compound & space group & case & method & electron-phonon coupling strength λ & electronic mean free path ℓ at 300 K [nm] \\
\hline
IrCu3 & Pmmm & on the lattice of IrRh3 & DFT (PBEsol) & 0.525 & 4.683 \\
C3NbTaTi & Imm2 & - & r2SCAN meta-GGA & 0.650 & 5.052 \\